An oxygen dopant on a nitrogen site (O_N) (site 1 of 3) in sodium tricyanomethanide [P-1] (substitution level 1/18) was studied in MS-B86bl (remark: doubtful: it includes the strain energy of another functional's geometry), where its substitution energy equals -1.07 eV. Within SevenNet-l3i5 (machine-learned potential), an antimony dopant on a scandium site (Sb_Sc) (site 1 of 2) in scandium sesquisulfide [Fddd] (substitution level 1/16) is found to have a substitution energy of 4.57 eV. A phosphorus dopant on a sulfur site (P_S) in MgCd2HgS4 [I-42m] (substitution level 1/16) was studied in GGA-PBEsol, where its substitution energy equals 2.34 eV. A tellurium dopant on an iodine site (Te_I) (5-fold site) in Ba4PoI4 [C2/m] (substitution level 1/12) was studied in PET-MAD-S 1.6 (machine-learned potential), where its substitution energy equals -1.06 eV. Sb substituting for Te in Sc2Se2Te [Immm] (1 in 9) was studied in HSE, where its substitution energy equals 1.81 eV. Within MS-B86bl, As substituting for Sc (8-fold site) in Sc5Si3 [P63/mcm] (1 in 20) (remark: doubtful: it includes the strain energy of another functional's geometry) is found to have a substitution energy of 1.77 eV. V substituting for Ti in Zr2TiGeO8 [C222] (1 in 4) was studied in r2SCAN+D3(BJ) (remark: doubtful: it includes the strain energy of another functional's geometry), where its substitution energy equals 2.47 eV. Within rVV10, an iodine dopant on a sulfur site (I_S) (site 1 of 2) in 4Hb-tantalum(IV) sulfide (substitution level 1/24) is found to have a substitution energy of 0.92 eV. Within revTPSS, a selenium dopant on an antimony site (Se_Sb) (next to 4 Ga) in Ga3Al2P3Sb2 [R3m] (substitution level 1/8) (remark: doubtful: it includes the strain energy of another functional's geometry) is found to have a substitution energy of -0.38 eV. A carbon dopant on a nitrogen site (C_N) (next to 6 Nb) in Nb3MoN4 [P-6m2] (substitution level 1/16) was studied in MACE-MPA-0 (machine-learned potential), where its substitution energy equals 1.03 eV. A tungsten dopant on a vanadium site (W_V) in A15 V3As [Pm-3n] (substitution level 1/24) was studied in PET-OMat-S (machine-learned potential), where its substitution energy equals 0.80 eV. A chlorine dopant on a bromine site (Cl_Br) in Cs2TlTiBr6 [I4/mmm] (substitution level 1/18) was studied in r²SCAN (remark: doubtful: it includes the strain energy of another functional's geometry), where its substitution energy equals -0.43 eV.